DFT results

B2GP-PLYP-D3(BJ)//ωB97X-D3(BJ) run on the gas-phase ion-pair formation e⁻ + AuCl(N2) → Au(N2)⁺ (rearranged) + Cl⁻ + e⁻ (remark: not checked against measurements) finished: thermodynamic threshold (T = 0 K) = 8.70 eV
r²SCAN-D4//ωB97X-D3(BJ) run on gas-phase ion-pair formation e⁻ + AlMe2Ph → AlMePh⁺ + CH3⁻ + e⁻ (remark: not checked against measurements) finished: thermodynamic threshold (T = 0 K) = 9.59 eV
PBE0-D3(BJ)//ωB97X-D3(BJ) run on the gas-phase dissociative electron attachment e⁻ + Zr(NHMe)(OMe)3 → Zr(OMe)3⁻ + NHMe (remark: not checked against measurements) finished: thermodynamic threshold (T = 0 K) = 3.52 eV
r²SCAN-D4//ωB97X-D3(BJ) run on the gas-phase dissociative electron attachment e⁻ + Ge(SiMe3)Cl3 → Ge(SiMe3)Cl2 + Cl⁻ (remark: not checked against measurements) finished: thermodynamic threshold (T = 0 K) = 0.28 eV
ωB97M-V//ωB97X-D3(BJ) run on gas-phase ion-pair formation e⁻ + CF3CH=CHF → CF3⁻ + CHF=CH⁺ (rearranged) + e⁻, parent molecule: (E)-1,3,3,3-tetrafluoropropene (remark: not checked against measurements) finished: thermodynamic threshold (T = 0 K) = 11.53 eV
ωB97M-V//ωB97X-D3(BJ) run on the gas-phase ion-pair formation e⁻ + InMe2(CH2Ph) → InMe(CH2Ph)⁺ + CH3⁻ + e⁻ (remark: not checked against measurements) finished: thermodynamic threshold (T = 0 K) = 8.40 eV
PBE0-D3(BJ)//ωB97X-D3(BJ) run on gas-phase dissociative ionization e⁻ + BMe2Et → BMe2 + C2H5⁺ + 2 e⁻ (remark: not checked against measurements) finished: thermodynamic threshold (T = 0 K) = 12.26 eV
CCSD(T)//ωB97X-D3(BJ) run on gas-phase dissociative electron attachment e⁻ + B(OMe)3 → B(OMe)2 + OCH3⁻ (remark: not checked against measurements) finished: thermodynamic threshold (T = 0 K) = 4.29 eV
B2GP-PLYP-D3(BJ)//ωB97X-D3(BJ) run on gas-phase ion-pair dissociation e⁻ + RhCl2(OH) → RhCl(OH)⁺ + Cl⁻ + e⁻ (remark: not checked against measurements; a ground state's spin is unsure) finished: thermodynamic threshold (T = 0 K) = 8.51 eV
B2GP-PLYP-D3(BJ)//ωB97X-D3(BJ) run on gas-phase negative ion formation via e⁻ + HfOF2 → HfF2⁻ + O (remark: not checked against measurements) finished: thermodynamic threshold (T = 0 K) = 6.08 eV
r²SCAN-D4//ωB97X-D3(BJ) run on the gas-phase dissociative electron attachment e⁻ + SiF2BrI → SiF2I⁻ + Br (remark: not checked against measurements) finished: thermodynamic threshold (T = 0 K) = 1.27 eV
PBE0-D3(BJ)//ωB97X-D3(BJ) run on the gas-phase dissociative ionization e⁻ + MoO(OEt) → MoO⁺ + OEt + 2 e⁻ (remark: not checked against measurements; a ground state's spin is unsure; a structure keeps a stray imaginary mode) finished: thermodynamic threshold (T = 0 K) = 11.95 eV
PBE0-D3(BJ)//ωB97X-D3(BJ) run on gas-phase dissociative ionization e⁻ + Zn(NMe2) → Zn + NMe2⁺ + 2 e⁻ (remark: not checked against measurements; a ground state's spin is unsure; the ion is taken intact, though it has a lower isomer) finished: thermodynamic threshold (T = 0 K) = 9.05 eV
CCSD(T)//ωB97X-D3(BJ) run on the gas-phase dissociative ionization e⁻ + Cr(CO)2 → Cr(CO) + CO⁺ + 2 e⁻ (remark: not checked against measurements) finished: thermodynamic threshold (T = 0 K) = 14.57 eV
B2GP-PLYP-D3(BJ)//ωB97X-D3(BJ) run on dissociative electron attachment to gas-phase SiH2Cl2 yielding H⁻ and SiHCl2 (remark: not checked against measurements) finished: thermodynamic threshold (T = 0 K) = 3.29 eV
ωB97M-V//ωB97X-D3(BJ) run on gas-phase negative ion formation via e⁻ + SiClBr → SiBr⁻ + Cl (remark: not checked against measurements) finished: thermodynamic threshold (T = 0 K) = 3.25 eV
PBE0-D3(BJ)//ωB97X-D3(BJ) run on gas-phase S⁺ formation via e⁻ + TiS → Ti + S⁺ + 2e⁻ (remark: not checked against measurements; a ground state's spin is unsure) finished: thermodynamic threshold (T = 0 K) = 15.30 eV
PBE0-D3(BJ)//ωB97X-D3(BJ) run on gas-phase dissociative ionization e⁻ + Ni(CO)2(NCMe) → Ni(CO)(NCMe)⁺ + CO + 2 e⁻, NCMe: acetonitrile (remark: not checked against measurements; the double hybrid and the other functionals disagree) finished: thermodynamic threshold (T = 0 K) = 7.42 eV
r²SCAN-D4//ωB97X-D3(BJ) run on gas-phase dissociative ionization e⁻ + TiCp(NMe2) → TiCp⁺ + NMe2 + 2 e⁻ (remark: not checked against measurements) finished: thermodynamic threshold (T = 0 K) = 9.13 eV
B2GP-PLYP-D3(BJ)//ωB97X-D3(BJ) run on formation of the SiH3⁺ fragment ion via e⁻ + In(SiH3) → In + SiH3⁺ + 2e⁻ in the gas phase (remark: not checked against measurements) finished: thermodynamic threshold (T = 0 K) = 10.08 eV
ωB97M-V//ωB97X-D3(BJ) run on dissociative (e,2e) reaction of gas-phase NbOBr3 leading to neutral NbOBr2 and the Br⁺ ion (remark: not checked against measurements) finished: thermodynamic threshold (T = 0 K) = 15.33 eV
PBE0-D3(BJ)//ωB97X-D3(BJ) run on gas-phase dissociative ionization e⁻ + HfCl4(NMe3) → HfCl3(NMe3)⁺ + Cl + 2 e⁻ (remark: not checked against measurements) finished: thermodynamic threshold (T = 0 K) = 10.38 eV
B2GP-PLYP-D3(BJ)//ωB97X-D3(BJ) run on the gas-phase dissociative electron attachment e⁻ + IrH(CO) → Ir(CO) + H⁻ (remark: not checked against measurements; includes a large, rough spin-orbit shift) finished: thermodynamic threshold (T = 0 K) = 2.20 eV
PBE0-D3(BJ)//ωB97X-D3(BJ) run on gas-phase dissociative electron attachment e⁻ + Ru(EtCp)Et(CO) → Ru(EtCp)(CO)⁻ + C2H5 (remark: not checked against measurements) finished: thermodynamic threshold (T = 0 K) = 1.73 eV
PBE0-D3(BJ)//ωB97X-D3(BJ) run on gas-phase ion-pair formation e⁻ + Te(tBu)F → Te(tBu)⁺ + F⁻ + e⁻ (remark: not checked against measurements) finished: thermodynamic threshold (T = 0 K) = 8.19 eV
ωB97M-V//ωB97X-D3(BJ) run on the gas-phase dissociative ionization e⁻ + InH2(NiPr2) → InH(NiPr2)⁺ + H + 2 e⁻ (remark: not checked against measurements) finished: thermodynamic threshold (T = 0 K) = 8.89 eV
CCSD(T)//ωB97X-D3(BJ) run on the gas-phase dissociative electron attachment e⁻ + SiMe2(nPr) → SiMe(nPr)⁻ + CH3 (remark: not checked against measurements) finished: thermodynamic threshold (T = 0 K) = 2.12 eV
PBE0-D3(BJ)//ωB97X-D3(BJ) run on gas-phase negative ion formation via e⁻ + HOCl → OH⁻ + Cl (remark: not checked against measurements) finished: thermodynamic threshold (T = 0 K) = 0.74 eV
CCSD(T)//ωB97X-D3(BJ) run on gas-phase dipolar dissociation e⁻ + CH2ClCH2Cl → CH2Cl⁺ + CH2Cl⁻ + e⁻, parent molecule: 1,2-dichloroethane (remark: not checked against measurements) finished: thermodynamic threshold (T = 0 K) = 11.74 eV
CCSD(T)//ωB97X-D3(BJ) run on dissociative electron attachment to gas-phase AlF(NH2)2 yielding F⁻ and Al(NH2)2 (remark: not checked against measurements) finished: thermodynamic threshold (T = 0 K) = 3.57 eV
r²SCAN-D4//ωB97X-D3(BJ) run on the gas-phase dissociative electron attachment e⁻ + SF4Cl → SF4⁻ + Cl (remark: not checked against measurements) finished: thermodynamic threshold (T = 0 K) = -1.24 eV
r²SCAN-D4//ωB97X-D3(BJ) run on the gas-phase dissociative electron attachment e⁻ + 4-ClC6H4NH2 → C6H5ClN (SMILES [NH]c1ccc(Cl)cc1) + H⁻, parent molecule: 4-chloroaniline (remark: not checked against measurements) finished: thermodynamic threshold (T = 0 K) = 2.99 eV